Simulation summary

| crystal | space group | system | theory | remark | result |
|---|---|---|---|---|---|
| 4Hb-tantalum(IV) selenide | - | Ni_Ta defect (site 2 of 2), 1 out of 12 | HSE | doubtful: it includes the strain energy of another functional's geometry | substitution energy E_sub 2.30 eV |
| CaGe4InLa3Sn | Pm | - | r²SCAN | - | electronic DOS in a window of about ±0.4 eV centered on the Fermi energy 0.397 states/eV per atom; excess enthalpy over a mechanical mixture of P4/m La4InSnGe4 and P4/m Ca4InSnGe4 -9.335 meV atom⁻¹ |
| Co2Cu5 | C2/m | - | HSE | doubtful: it includes the strain energy of another functional's geometry | formation enthalpy 0.07 eV atom⁻¹ |
| Nb2S6Se4Sn3 | Cm | two-dimensional structure, 2-layer stack | rVV10 | doubtful: the gap is so narrow that the bands may be inverted | reciprocal of the direction-averaged inverse hole effective mass 0.394 m_e |
| LaAu2ZnAl2 | P-3m1 | - | GGA-PBEsol | - | electronic DOS in a window of about ±0.2 eV centered on the Fermi energy 0.529 states/eV per atom; VRH shear modulus G 31.03 GPa; isotropic Young's modulus in the Voigt–Reuss–Hill (VRH) scheme 84.10 GPa; elastic constant C11 170.3 GPa; elastic constant C12 102.4 GPa; elastic constant C13 58.30 GPa |
| Mg2ZrIr3 | Cmmm | - | BEEF-vdW | - | average volume per atom 16.2 Å³ per atom |
| KRbLiHgF6 | F-43m | - | r²SCAN | doubtful: the cell and its end members may not have kept one structure | excess enthalpy over a mechanical mixture of Fm-3m Rb2LiHgF6 and Fm-3m K2LiHgF6 1.451 meV atom⁻¹ |
| Al10As5Ga2Sb6Si | P3m1 | mid pair | HSE | doubtful: it includes the strain energy of another functional's geometry | E(pair) − E(isolated defects) -0.061 eV |
| ordered LaP0.5As0.5 | P4/mmm | (110)-oriented surface, 12.1 Å thick | r²SCAN | - | electron affinity (EA) 3.70 eV |
| Pd5Cu2Sb | I4/mmm | (100) surface, 8.1 Å film | GGA-PBEsol | - | surface formation energy 1.63 J/m² |
| ordered ZnS0.2Te0.8 | Cm | Cl_Te defect (site 2 of 2), 1 out of 12 | WC | doubtful: it includes the strain energy of another functional's geometry | substitution energy E_sub 0.60 eV |
| Ag4Au3In2 | C2/m | (100)-oriented surface, 8.8 Å thick | r2SCAN+SOC | doubtful: it includes the strain energy of another functional's geometry | surface formation energy 0.93 J/m² |
| Pt (platinum) | P6_3/mmc | - | HSE | - | electronic DOS in a window of about ±0.4 eV centered on the Fermi energy 1.174 states/eV per atom |
| Sn2Ge5Si9 | P1 | Sb substituting for Sn (next to 2 Ge and 2 Si), 1 in 4 | HSE | - | theoretical maximum gap around the Fermi energy 0.845 eV; theoretical ε(lowest unoccupied) − ε(highest occupied) 0.000 eV |
| LiLuS2 | I4_1/amd | (101)-oriented surface, 9.5 Å thick | WC | - | electron affinity (EA) 3.29 eV |
| Mg2Ru2Sn | - | (100)-cut slab, ~10 Å thick, indexed on the ordered crystal's axes, outermost Mg replaced by Cd | HSE | - | theoretical E_gap 0.00 eV |